NaLi3Zn2Cl8 (P1) / r²SCAN / optical dielectric constant 2.52
CuLi<sub>3</sub> (Fm-3m) / r²SCAN / magnetic moment per atom 0.00 μB per atom
AgO<sub>3</sub>Ta (P4/mbm) / HSE06 / computed direct band gap 3.19 eV
Bi<sub>2</sub>PoTe<sub>2</sub> (R-3m) / HSE06 / computed VBM–CBM gap 0.51 eV
C<sub>4</sub>ErNb<sub>3</sub> (P2/c) / linear response in r²SCAN / electron-phonon coupling strength 1.03
chalcopyrite AgInTe<sub>2</sub> / r²SCAN+rVV10 / crystal density 5.92 g/cm³ / signed distance to the hull of all other phases (positive above) -26 meV/atom; vs lab value: density = 6.12 g/cm³ (chalcopyrite, X-ray)
AgMoO2(AsO4) (Pbca) / r²SCAN with independent particles and HSE06's gap, at 589 nm / double refraction at 589 nm (if that is longer than the direct-gap wavelength) 0.194 / n at 589 nm (for ħω < direct E<sub>g</sub>) 2.19
P<sub>2</sub>Ru<sub>2</sub>Y (I4/mmm) / phonons alone in PBEsol, at 300 K / electron λ<sub>mfp</sub>(300 K) 9.7 nm